Computed values

[DFT-r2SCAN] Sc4Se5S in C2/m, #12, T = 600 K: cubic anharmonicity of the forces at classical thermal amplitudes as a percentage of the harmonic term = 28, percentage share of four-phonon interactions in the scattering of heat-conducting phonons = 13, coherences' conductivity κ_C as a percentage of total lattice thermal conductivity = 14
[r2SCAN+U] FePdPt2O6 in Cmmm, #65, T = 600 K: cubic anharmonicity of the forces at classical thermal amplitudes as a percentage of the harmonic term = 17, percentage share of four-phonon interactions in the scattering of heat-conducting phonons = 12, coherences' conductivity κ_C as a percentage of total lattice thermal conductivity = 2